{"formula": "Y3AuIn2 intermetallic", "sg": "P4/mmm", "case": "197Au nuclear gamma resonance (NGR) spectrum", "xc": "DFT (r2SCAN)", "electric quadrupole splitting at the gold nucleus [mm/s]": 0.69, "Vzz(Au) [×10²¹ V/m²]": 6.47, "(Vxx − Vyy)/Vzz at the Au site": 0.00}